Calculated properties

Formula	Space group	System	Theory	Energy of cleavage [J m-2]
ordered Hf0.25Zr0.75Se2	R-3m	sheet, 3 layers	r2SCAN+D3(BJ)	0.34
InRhF6	C2/m	sheet, 2 layers	rVV10	0.34
InGeS3	P-31m	sheet, 2 layers	PBEsol+D3(BJ)	0.49
tungstenite (WS2)	P63/mmc	sheet, 1 layer	r2SCAN+D3(BJ)	0.46
NbCr2Se6	C2/m	sheet, 2 layers	rVV10	0.53
Mg2Al2Se3Te2	P-3m1	sheet, 1 layer	rVV10	0.31
Zr3TiTe8	R-3m	sheet, 3 layers	r2SCAN+D3(BJ)	0.35
AsP	C2/m	sheet, 1 layer	r2SCAN+D3(BJ)	0.24
P2S3	Pmn21	sheet, 2 layers	r2SCAN+D3(BJ)	0.22
alpha-ZrNCl	Pmmn	sheet, 3 layers	rVV10	0.28
Cu2MoSe4	P-42m	sheet, 2 layers	r2SCAN+rVV10	0.31
RaGa2Br6	R3	sheet, 1 layer	r2SCAN+D3(BJ)+SOC	0.15